First-principles data

crystal	symmetry	functional	result
Au$_3$In	Pmmn	r2SCAN meta-GGA	imaginary part of the interband dielectric function at 0.5 eV 33; imaginary part of the interband dielectric function at 0.75 eV 23; imaginary part of the interband dielectric function at 1 eV 17; imaginary part of the interband dielectric function at 1.25 eV 8.3; imaginary part of the interband dielectric function at 1.5 eV 6.2; imaginary part of the interband dielectric function at 2 eV 10
Mg$_5$Zn$_4$Sn	P4/mmm	r2SCAN meta-GGA	imaginary part of the interband dielectric function at 3 eV 7.6; imaginary part of the interband dielectric function at 5 eV 2.1
PrBi	P4/mmm	r2SCAN+rVV10	imaginary part of the interband dielectric function at 3 eV 18; imaginary part of the interband dielectric function at 5 eV 7.1
ZrCuSi	Pnma	r2SCAN meta-GGA	imaginary part of the interband dielectric function at 3 eV 15; imaginary part of the interband dielectric function at 5 eV 11
Sc$_2$RuPdGa$_4$	Amm2	r2SCAN meta-GGA	imaginary part of the interband dielectric function at 3 eV 13; imaginary part of the interband dielectric function at 5 eV 9.3
MgZrRh	Pnma	r2SCAN meta-GGA	imaginary part of the interband dielectric function at 3 eV 14; imaginary part of the interband dielectric function at 5 eV 10
MgZr$_2$Au$_2$	P4/mbm	r2SCAN meta-GGA	imaginary part of the interband dielectric function at 3 eV 13; imaginary part of the interband dielectric function at 5 eV 4.5
BaCaRhGa	R3m	r2SCAN+rVV10	imaginary part of the interband dielectric function at 3 eV 5.8; imaginary part of the interband dielectric function at 5 eV 2.6
Sc$_2$RhAl	Fm$\bar{3}$m	r2SCAN meta-GGA	imaginary part of the interband dielectric function at 3 eV 14; imaginary part of the interband dielectric function at 5 eV 9.8
CaPd$_3$	Pm$\bar{3}$m	r2SCAN meta-GGA	imaginary part of the interband dielectric function at 0.5 eV 15; imaginary part of the interband dielectric function at 0.75 eV 8.1; imaginary part of the interband dielectric function at 1 eV 14; imaginary part of the interband dielectric function at 1.25 eV 26; imaginary part of the interband dielectric function at 1.5 eV 29; imaginary part of the interband dielectric function at 2 eV 14
Y$_3$BBi	Pm$\bar{3}$m	r2SCAN+rVV10	imaginary part of the interband dielectric function at 3 eV 16; imaginary part of the interband dielectric function at 5 eV 6.1
AgAuZn$_3$	Cmcm	r2SCAN meta-GGA	imaginary part of the interband dielectric function at 0.5 eV 63; imaginary part of the interband dielectric function at 0.75 eV 73; imaginary part of the interband dielectric function at 1 eV 65; imaginary part of the interband dielectric function at 1.25 eV 49; imaginary part of the interband dielectric function at 1.5 eV 36; imaginary part of the interband dielectric function at 2 eV 19
TaNbAuZn	Cmm2	r2SCAN meta-GGA	imaginary part of the interband dielectric function at 0.5 eV 64; imaginary part of the interband dielectric function at 0.75 eV 66; imaginary part of the interband dielectric function at 1 eV 54; imaginary part of the interband dielectric function at 1.25 eV 44; imaginary part of the interband dielectric function at 1.5 eV 30; imaginary part of the interband dielectric function at 2 eV 22
CoRh$_2$IrO$_8$	P2/m	r2SCAN+U	imaginary part of the interband dielectric function at 3 eV 6.4; imaginary part of the interband dielectric function at 5 eV 6.5
Mn$_2$FeF$_8$	I$\bar{4}$2m	r2SCAN+U	imaginary part of the interband dielectric function at 3 eV 1.7; imaginary part of the interband dielectric function at 5 eV 0.97
Ta6PtAl	Pm-3	r2SCAN meta-GGA	imaginary part of the interband dielectric function at 0.5 eV 95; imaginary part of the interband dielectric function at 0.75 eV 37; imaginary part of the interband dielectric function at 1 eV 26; imaginary part of the interband dielectric function at 1.25 eV 43; imaginary part of the interband dielectric function at 1.5 eV 52; imaginary part of the interband dielectric function at 2 eV 34